Relaxed structures from a DFT study of interstitial Ta at the perfect screw dislocation in Si (Fd-3m)

They can include metastable forms and reference structures, such as a clean host or a free molecule. Learned potentials proposed many of the starting structures, and made any amorphous part.

The defect in the dipole's cell (Si576Ta, charge -1), relaxed in r2SCAN:
577
Lattice="20.3435 -18.8596 1.9249 19.8426 18.8596 -1.9245 0 0 15.3992" pbc="T T T"
Si 28.873 9.852 -0.92
Si 13.286 8.956 -0.703
Si 26.641 9.099 -0.712
Si 13.279 6.602 -0.631
Si 15.508 9.756 -0.572
Si 15.514 12.11 -0.558
Si 24.409 13.019 -0.574
Si 17.765 5.867 -0.462
Si 24.421 5.937 -0.507
Si 19.972 9.036 -0.495
Si 22.192 9.847 -0.53
Si 22.188 12.206 -0.486
Si 17.727 12.928 -0.461
Si 24.414 3.582 -0.351
Si 19.981 6.68 -0.444
Si 22.214 2.766 -0.269
Si 17.794 3.514 -0.314
Si 17.712 15.284 -0.339
Si 19.921 16.103 -0.308
Si 19.863 18.455 -0.067
Si 26.67 -0.376 0.05
Si 15.747 0.361 -0.022
Si 22.268 0.414 -0.027
Si 39.07 0.387 -0.012
Si 13.579 -0.452 0.053
Si 5.597 0.444 0.074
Si 28.792 0.539 0.291
Si 24.645 -3.509 0.401
Si 13.509 -2.81 0.363
Si 5.482 2.788 0.353
Si 34.511 3.474 0.383
Si 26.867 -2.705 0.548
Si 32.286 2.675 0.523
Si 11.322 -3.696 0.648
Si 7.714 3.508 0.604
Si 11.306 -6.014 0.726
Si 7.706 5.882 0.7
Si 29.149 -6.677 0.834
Si 29.999 6.702 0.888
Si 30.011 9.055 0.949
Si 9.922 6.648 1.047
Si 9.924 9.011 0.966
Si 9.047 -6.657 1.061
Si 31.377 -5.934 1.161
Si 31.383 -3.572 1.243
Si 27.752 6.017 1.191
Si 12.163 9.744 1.181
Si 27.742 3.694 1.276
Si 14.409 5.839 1.343
Si 25.533 9.875 1.253
Si 25.538 12.235 1.307
Si 6.763 -2.658 1.378
Si 12.204 2.677 1.351
Si 16.633 6.635 1.435
Si 23.315 6.714 1.427
Si 16.628 8.989 1.374
Si 23.312 9.072 1.383
Si 18.846 9.802 1.428
Si 14.396 12.874 1.351
Si 4.543 -3.479 1.495
Si 33.602 -2.803 1.485
Si 14.426 3.482 1.494
Si 21.099 5.904 1.494
Si 18.84 12.158 1.463
Si 21.056 12.969 1.46
Si 10.289 -0.545 1.604
Si 25.561 2.8 1.561
Si 21.117 3.547 1.642
Si 21.029 15.323 1.595
Si 18.912 2.731 1.652
Si 33.533 -0.449 1.769
Si 23.35 -0.38 1.942
Si 2.204 0.419 1.893
Si 12.409 0.354 1.885
Si 18.998 0.382 1.929
Si 25.516 0.44 1.887
Si 35.743 0.358 1.889
Si 16.79 -0.433 1.968
Si 6.674 -0.334 2.024
Si 19.145 -16.122 2.165
Si 21.358 -15.306 2.191
Si 21.285 -3.54 2.215
Si 16.838 -2.786 2.192
Si 35.657 2.702 2.249
Si 21.339 -12.952 2.328
Si 19.09 -6.702 2.34
Si 14.624 -3.588 2.294
Si 23.497 -2.725 2.265
Si 4.355 3.577 2.278
Si 16.873 -12.221 2.373
Si 23.558 -12.149 2.404
Si 16.871 -9.863 2.425
Si 23.561 -9.792 2.438
Si 19.093 -9.058 2.381
Si 14.633 -5.943 2.424
Si 21.309 -5.895 2.351
Si 14.649 -13.022 2.469
Si 25.791 -6.632 2.512
Si 10.156 -2.767 2.515
Si 12.409 -9.085 2.633
Si 25.782 -8.987 2.575
Si 12.417 -6.737 2.637
Si 28.044 -3.502 2.579
Si 31.16 3.494 2.566
Si 28.028 -5.869 2.696
Si 8.809 2.869 2.654
Si 31.147 5.859 2.723
Si 28.816 0.569 2.789
Si 8.709 0.563 2.93
Si 28.889 9.845 2.926
Si 11.055 5.846 3.041
Si 32.516 -6.769 3.089
Si 7.93 -5.848 3.051
Si 28.915 2.876 3.098
Si 7.945 -3.483 3.16
Si 30.272 -2.811 3.158
Si 11.058 3.481 3.182
Si 13.282 6.626 3.227
Si 26.652 6.746 3.166
Si 13.277 8.986 3.158
Si 26.654 9.097 3.15
Si 24.439 5.936 3.346
Si 15.508 9.76 3.282
Si 22.186 9.843 3.319
Si 15.506 12.11 3.298
Si 24.404 13.01 3.269
Si 34.742 -3.64 3.374
Si 17.755 5.863 3.388
Si 19.972 6.676 3.404
Si 19.967 9.032 3.354
Si 22.184 12.2 3.361
Si 17.718 12.932 3.394
Si 36.939 -2.797 3.524
Si 3.394 -2.714 3.478
Si 15.563 2.695 3.479
Si 17.778 3.508 3.535
Si 24.462 3.579 3.489
Si 17.696 15.289 3.522
Si 22.254 2.767 3.581
Si 19.905 16.105 3.553
Si 3.238 -0.374 3.815
Si 36.914 -0.441 3.755
Si 26.801 -0.324 3.755
Si 32.536 0.346 3.793
Si 15.61 0.354 3.838
Si 39.108 0.38 3.815
Si 19.83 18.454 3.824
Si 13.385 -0.459 3.936
Si 20.136 -0.4 3.88
Si 5.403 0.441 3.896
Si 22.336 0.418 3.87
Si 30.423 -0.595 4.004
Si 22.489 -16.092 4.09
Si 18.029 -15.345 4.129
Si 17.963 -3.568 4.132
Si 20.177 -2.753 4.114
Si 24.654 -3.483 4.247
Si 13.494 -2.803 4.212
Si 5.464 2.798 4.206
Si 34.521 3.479 4.24
Si 18.003 -12.989 4.276
Si 24.681 -12.93 4.332
Si 20.222 -12.18 4.265
Si 20.22 -9.822 4.308
Si 22.442 -9.016 4.349
Si 15.759 -6.725 4.336
Si 22.443 -6.656 4.299
Si 17.978 -5.923 4.26
Si 13.534 -12.238 4.443
Si 15.757 -9.083 4.368
Si 24.666 -5.847 4.394
Si 26.875 -2.66 4.365
Si 32.303 2.676 4.387
Si 26.904 -12.151 4.504
Si 13.537 -9.885 4.509
Si 26.907 -9.797 4.517
Si 11.261 -3.521 4.462
Si 7.651 3.685 4.493
Si 11.266 -5.895 4.561
Si 7.664 6.003 4.567
Si 29.146 -6.691 4.687
Si 30.028 6.654 4.724
Si 29.136 -9.048 4.761
Si 9.925 9.022 4.818
Si 30.022 9.02 4.784
Si 9.049 -6.654 4.916
Si 9.917 6.665 4.893
Si 31.402 -6.036 4.994
Si 27.797 5.923 5.032
Si 31.414 -3.72 5.051
Si 27.819 3.568 5.121
Si 12.156 9.769 5.057
Si 25.525 9.883 5.097
Si 6.77 -2.685 5.201
Si 12.211 2.647 5.229
Si 14.407 5.827 5.192
Si 16.627 8.989 5.229
Si 23.309 9.072 5.229
Si 25.527 12.236 5.158
Si 14.391 12.871 5.216
Si 4.549 -3.494 5.337
Si 33.628 -2.897 5.287
Si 14.431 3.466 5.349
Si 21.096 5.905 5.338
Si 16.63 6.633 5.289
Si 23.311 6.715 5.268
Si 18.847 9.801 5.278
Si 18.843 12.158 5.311
Si 21.061 12.972 5.309
Si 25.609 2.795 5.407
Si 21.039 15.328 5.441
Si 8.691 0.534 5.451
Si 18.912 2.733 5.491
Si 21.122 3.55 5.476
Si 33.736 -0.571 5.553
Si 6.569 -0.363 5.731
Si 35.852 0.341 5.723
Si 18.984 0.382 5.742
Si 16.791 -0.436 5.764
Si 23.547 -0.357 5.801
Si 2.192 0.415 5.802
Si 25.801 0.459 5.752
Si 12.303 0.324 5.88
Si 19.168 -16.13 6.012
Si 21.374 -15.314 6.039
Si 16.832 -2.786 6.03
Si 14.62 -3.594 6.138
Si 21.313 -3.522 6.069
Si 23.535 -2.704 6.125
Si 35.677 2.683 6.091
Si 4.347 3.574 6.138
Si 21.347 -12.958 6.179
Si 16.878 -12.215 6.227
Si 19.1 -9.049 6.234
Si 19.102 -6.691 6.194
Si 21.324 -5.88 6.203
Si 14.658 -13.021 6.327
Si 23.566 -12.154 6.256
Si 16.878 -9.856 6.278
Si 23.563 -9.797 6.289
Si 14.634 -5.948 6.265
Si 25.79 -9.015 6.42
Si 12.41 -6.728 6.438
Si 25.79 -6.652 6.356
Si 28.021 -3.496 6.402
Si 30.387 -0.572 6.448
Si 8.818 2.756 6.36
Si 31.17 3.463 6.443
Si 12.407 -9.084 6.453
Si 28.012 -5.864 6.539
Si 10.165 -2.879 6.508
Si 31.158 5.833 6.585
Si 10.268 -0.574 6.783
Si 28.883 9.835 6.75
Si 7.913 -5.846 6.9
Si 30.264 -2.857 6.876
Si 11.038 5.844 6.884
Si 32.5 -6.738 6.986
Si 7.914 -3.484 7.035
Si 28.946 2.81 7.027
Si 11.026 3.477 7.005
Si 26.649 6.737 6.97
Si 13.281 8.961 7.001
Si 26.651 9.084 6.975
Si 13.276 6.606 7.071
Si 15.505 9.759 7.137
Si 24.409 13.016 7.127
Si 34.719 -3.649 7.237
Si 17.763 5.871 7.239
Si 24.437 5.933 7.179
Si 19.972 9.036 7.205
Si 22.192 9.847 7.169
Si 15.506 12.113 7.157
Si 22.188 12.205 7.213
Si 17.721 12.925 7.242
Si 3.412 -2.715 7.321
Si 32.458 0.199 7.345
Si 15.583 2.701 7.335
Si 24.46 3.578 7.316
Si 19.981 6.68 7.254
Si 36.913 -2.799 7.39
Si 22.25 2.767 7.415
Si 17.793 3.518 7.384
Si 17.7 15.28 7.365
Si 19.909 16.101 7.397
Si 19.845 18.453 7.641
Si 3.37 -0.372 7.675
Si 20.106 -0.403 7.694
Si 36.85 -0.448 7.665
Si 15.741 0.361 7.674
Si 22.319 0.414 7.651
Si 39.043 0.376 7.7
Si 13.575 -0.453 7.75
Si 26.916 -0.283 7.806
Si 5.594 0.446 7.779
Si 29.113 0.662 7.949
Si 22.477 -16.092 7.959
Si 18.038 -15.351 7.969
Si 17.953 -3.564 7.975
Si 20.167 -2.753 7.953
Si 18.004 -12.995 8.125
Si 20.222 -12.181 8.113
Si 22.453 -6.651 8.15
Si 17.971 -5.92 8.108
Si 24.691 -3.473 8.101
Si 13.507 -2.811 8.062
Si 32.347 2.401 8.113
Si 5.48 2.789 8.055
Si 34.49 3.405 8.06
Si 24.682 -12.93 8.193
Si 20.223 -9.823 8.157
Si 15.753 -9.081 8.219
Si 22.446 -9.012 8.198
Si 15.751 -6.724 8.187
Si 24.68 -5.841 8.241
Si 13.528 -12.224 8.293
Si 11.321 -3.698 8.346
Si 26.921 -2.649 8.25
Si 7.713 3.51 8.306
Si 26.898 -12.13 8.403
Si 13.527 -9.862 8.356
Si 26.904 -9.78 8.394
Si 11.306 -6.016 8.423
Si 7.706 5.884 8.401
Si 29.139 -6.67 8.531
Si 29.987 6.696 8.539
Si 29.139 -9.034 8.613
Si 30.008 9.05 8.626
Si 9.05 -6.67 8.747
Si 9.922 6.653 8.747
Si 9.923 9.017 8.665
Si 31.352 -5.897 8.858
Si 31.335 -3.52 8.943
Si 27.764 3.675 8.939
Si 27.748 5.999 8.883
Si 12.158 9.763 8.879
Si 25.541 9.859 8.946
Si 12.204 2.677 9.05
Si 14.409 5.839 9.041
Si 25.542 12.222 9.002
Si 33.591 -2.884 9.149
Si 6.762 -2.657 9.078
Si 16.632 6.639 9.137
Si 23.321 6.71 9.115
Si 16.627 8.994 9.081
Si 23.316 9.067 9.077
Si 18.847 9.801 9.128
Si 14.383 12.898 9.067
Si 4.544 -3.481 9.196
Si 14.426 3.482 9.192
Si 21.104 5.902 9.187
Si 18.839 12.156 9.163
Si 21.056 12.967 9.159
Si 10.288 -0.547 9.303
Si 18.92 2.731 9.341
Si 25.574 2.812 9.253
Si 21.13 3.545 9.323
Si 21.029 15.321 9.293
Si 33.44 -0.575 9.388
Si 23.388 -0.376 9.625
Si 35.643 0.334 9.586
Si 2.191 0.417 9.599
Si 12.408 0.354 9.585
Si 18.999 0.381 9.608
Si 25.565 0.453 9.556
Si 16.791 -0.434 9.657
Si 6.677 -0.333 9.724
Si 19.135 -16.132 9.878
Si 21.349 -15.312 9.9
Si 21.292 -3.539 9.91
Si 16.838 -2.787 9.887
Si 21.336 -12.955 10.032
Si 19.09 -6.706 10.039
Si 21.31 -5.895 10.048
Si 14.624 -3.589 9.992
Si 23.507 -2.722 9.956
Ta 30.831 1.35 10.041
Si 35.599 2.68 9.962
Si 4.352 3.576 9.981
Si 16.854 -12.246 10.075
Si 23.556 -12.149 10.106
Si 16.864 -9.88 10.125
Si 23.563 -9.79 10.139
Si 19.088 -9.066 10.081
Si 14.632 -5.944 10.122
Si 14.629 -13.074 10.162
Si 25.797 -6.622 10.213
Si 10.156 -2.769 10.213
Si 12.408 -9.089 10.327
Si 25.783 -8.98 10.275
Si 12.416 -6.74 10.334
Si 28.046 -3.479 10.28
Si 28.032 -5.851 10.4
Si 8.811 2.87 10.352
Si 31.096 6.029 10.455
Si 8.712 0.564 10.629
Si 30.946 3.741 10.556
Si 28.883 9.842 10.614
Si 7.932 -5.857 10.739
Si 11.057 5.848 10.739
Si 32.504 -6.744 10.784
Si 7.946 -3.49 10.854
Si 30.253 -2.752 10.916
Si 28.772 2.96 10.924
Si 11.06 3.482 10.881
Si 13.283 6.63 10.923
Si 26.651 6.725 10.868
Si 13.278 8.991 10.851
Si 26.654 9.082 10.852
Si 28.682 0.556 10.965
Si 24.431 5.937 11.043
Si 15.505 9.773 10.987
Si 22.191 9.839 11.015
Si 15.5 12.13 11.007
Si 24.408 13.004 10.964
Si 34.715 -3.609 11.096
Si 17.759 5.86 11.084
Si 19.976 6.673 11.1
Si 19.971 9.029 11.052
Si 22.188 12.196 11.058
Si 17.719 12.935 11.093
Si 36.922 -2.796 11.226
Si 3.394 -2.715 11.176
Si 15.567 2.693 11.174
Si 17.784 3.505 11.227
Si 24.45 3.583 11.176
Si 17.697 15.291 11.216
Si 19.907 16.105 11.249
Si 22.244 2.768 11.272
Si 36.858 -0.443 11.447
Si 3.241 -0.375 11.511
Si 26.646 -0.379 11.532
Si 32.538 0.269 11.474
Si 15.613 0.352 11.531
Si 22.311 0.416 11.533
Si 39.067 0.378 11.515
Si 19.83 18.456 11.508
Si 13.387 -0.46 11.632
Si 20.118 -0.405 11.559
Si 5.406 0.44 11.594
Si 22.484 -16.093 11.795
Si 17.987 -15.369 11.839
Si 17.958 -3.572 11.827
Si 20.171 -2.757 11.805
Si 24.633 -3.5 11.949
Si 13.494 -2.804 11.91
Si 5.468 2.798 11.905
Si 34.418 3.456 11.943
Si 17.983 -13.009 11.977
Si 24.681 -12.93 12.032
Si 20.206 -12.193 11.965
Si 20.21 -9.834 12.008
Si 22.434 -9.026 12.049
Si 15.756 -6.728 12.033
Si 22.434 -6.667 11.999
Si 17.975 -5.927 11.957
Si 30.373 -0.615 12.016
Si 13.534 -12.241 12.138
Si 15.752 -9.086 12.066
Si 24.656 -5.861 12.095
Si 26.856 -2.704 12.084
Si 26.905 -12.149 12.203
Si 13.532 -9.885 12.207
Si 26.91 -9.793 12.216
Si 11.26 -3.523 12.16
Si 32.17 2.666 12.208
Si 7.654 3.686 12.191
Si 11.264 -5.897 12.259
Si 7.667 6.005 12.265
Si 29.152 -6.681 12.385
Si 29.14 -9.041 12.461
Si 29.976 6.722 12.464
Si 9.93 9.024 12.515
Si 29.994 9.068 12.505
Si 9.046 -6.656 12.608
Si 9.92 6.666 12.591
Si 31.406 -6.017 12.7
Si 31.422 -3.695 12.768
Si 27.762 5.916 12.772
Si 12.163 9.767 12.752
Si 25.525 9.881 12.796
Si 6.773 -2.69 12.897
Si 12.215 2.647 12.927
Si 27.714 3.544 12.936
Si 14.409 5.826 12.888
Si 16.631 8.986 12.922
Si 23.309 9.071 12.93
Si 25.528 12.234 12.856
Si 14.387 12.916 12.923
Si 4.552 -3.499 13.032
Si 33.607 -2.812 13.02
Si 14.435 3.464 13.045
Si 21.094 5.905 13.037
Si 16.634 6.629 12.984
Si 23.309 6.714 12.97
Si 18.85 9.8 12.975
Si 18.846 12.158 13.007
Si 21.065 12.97 13.005
Si 8.694 0.533 13.149
Si 25.514 2.788 13.139
Si 21.044 15.327 13.135
Si 18.909 2.731 13.189
Si 21.117 3.549 13.174
Si 6.573 -0.367 13.427
Si 33.68 -0.446 13.361
Si 18.981 0.38 13.434
Si 35.843 0.369 13.437
Si 16.789 -0.437 13.46
Si 23.418 -0.381 13.498
Si 2.193 0.416 13.493
Si 25.617 0.444 13.456
Si 12.308 0.323 13.579
Si 19.146 -16.132 13.716
Si 21.36 -15.319 13.741
Si 16.831 -2.787 13.728
Si 14.619 -3.594 13.836
Si 21.286 -3.539 13.768
Si 23.5 -2.726 13.822
Si 35.637 2.705 13.784
Si 4.35 3.574 13.834
Si 21.342 -12.963 13.877
Si 16.853 -12.231 13.925
Si 19.086 -9.061 13.933
Si 19.088 -6.704 13.893
Si 21.308 -5.895 13.902
Si 14.626 -13.042 14.031
Si 23.563 -12.157 13.954
Si 16.863 -9.869 13.977
Si 23.561 -9.801 13.987
Si 14.632 -5.949 13.963
Si 25.789 -9.018 14.119
Si 12.406 -6.727 14.137
Si 25.788 -6.655 14.057
Si 28.021 -3.504 14.118
Si 8.821 2.755 14.058
Si 12.398 -9.084 14.155
Si 28.016 -5.872 14.243
Si 10.166 -2.879 14.207
Si 31.074 3.531 14.178
Si 31.11 5.887 14.306
Si 10.271 -0.574 14.481
Si 30.437 -0.585 14.452
Si 7.915 -5.852 14.6
Si 30.278 -2.901 14.63
Si 11.04 5.843 14.582
Si 32.513 -6.741 14.678
Si 7.916 -3.488 14.733
Si 11.029 3.476 14.703
Si 26.629 6.753 14.692
Si 28.89 2.768 14.813
Si 34.719 -3.584 14.954
Si 3.416 -2.716 15.015
Si 15.583 2.701 15.035
Si 36.93 -2.786 15.086
Si 32.452 0.363 15.25
Si 3.373 -0.373 15.366
Si 20.072 -0.408 15.404
Si 36.887 -0.436 15.352
Si 22.48 -16.091 15.652
Si 18.014 -15.344 15.67
Si 17.945 -3.569 15.677
Si 20.156 -2.758 15.657
Si 17.999 -12.99 15.82
Si 20.218 -12.184 15.809
Si 22.436 -6.667 15.849
Si 17.964 -5.925 15.808
Si 24.683 -12.931 15.891
Si 20.216 -9.828 15.854
Si 15.745 -9.084 15.918
Si 22.438 -9.023 15.896
Si 15.745 -6.727 15.886
Si 24.66 -5.867 15.941
Si 13.507 -12.229 15.997
Si 26.9 -12.131 16.101
Si 13.516 -9.865 16.056
Si 26.906 -9.781 16.093
Si 29.143 -9.04 16.312
